Computed values

A neutral Sb-on-Au antisite defect in cubic AgAuSb in F-43m (supercell of 24 atoms) was studied in r2SCAN, where its average outward displacement of the defect's nearest neighbors equals 0.134 Å and its maximum host-atom displacement equals 0.188 Å. orthorhombic Ru4TiSi3 in Pmmm was studied in LDA, where its calculated bandgap energy equals 0.00 eV. Fe substituting for Mn in cubic MnCu3LiSe4 in P-43m (site fraction 1/4) was studied in MACE-MPA-0 (machine-learned potential), where its substitution energy E_sub equals 0.44 eV. Within r2SCAN, W substituting for Nb in hexagonal Co6NbTi in P-6m2 (site fraction 1/6) is found to have a substitution energy E_sub of 0.20 eV. A neutral F vacancy (4-fold site) in tetragonal SrCsF3 in P4/mbm (supercell of 40 atoms) was studied in HISS, where its calculated largest spacing between adjacent energy levels near the Fermi level equals 7.227 eV, its calculated HOMO-LUMO energy gap ΔE_HL equals 1.462 eV, its total spin magnetic moment of the cell equals 1 μB and its maximum local spin moment equals 0.026 μB. Se substituting for Ag in delafossite InAgO2 in R-3m (site fraction 1/16) was studied in PET-OMat-S (machine-learned potential), where its substitution energy E_sub equals 0.69 eV. Within r2SCAN+SOC, SrIr2In2 in I4/mmm is found to have an electronic DOS in a window of about ±0.4 eV centered on the Fermi energy of 0.508 states/eV per atom. Within r2SCAN, orthorhombic HfScGe4 in Amm2 is found to have an average volume per atom of 18.1 Å³ per atom. the (110) tetragonal Rh3MnHf4 surface in P4/mmm (t_film = 6.8 Å) was studied in r2SCAN (remark: doubtful), where its workfunction equals 4.06 eV. Within vdW-DF-C09, Mg3Ni2In2 in R-3m is found to have an electronic DOS in a window of about ±0.4 eV centered on the Fermi energy of 0.370 states/eV per atom. Within PBEsol, the (111) cubic Ir3Ru surface in Pm-3m (t_film = 11.0 Å) is found to have a workfunction of 5.48 eV. Within N12, Sc8Co3Au3Cu2 in I4/mmm is found to have an electronic DOS in a window of about ±0.4 eV centered on the Fermi energy of 0.765 states/eV per atom. Within r2SCAN, the (11-20) hexagonal NiZr2AsP surface in P6_3/mmc (t_film = 7.6 Å) is found to have a workfunction of 3.99 eV. MoSi2-type PdTi2 was studied in LDA, where its electronic DOS in a window of about ±0.4 eV centered on the Fermi energy equals 0.748 states/eV per atom. Within r2SCAN+rVV10, a sheet of monoclinic TiHf2S5Se in Cm (2L) is found to have an ionization potential (IP) of 6.29 eV. orthorhombic ZnAg5CuNi in Pmmm was studied in PBEsol, where its electronic DOS in a window of about ±0.4 eV centered on the Fermi energy equals 0.391 states/eV per atom and its E_mix (ref. NiCu6Zn and NiAg6Zn, both P4/mmm) equals 30.88 meV per atom.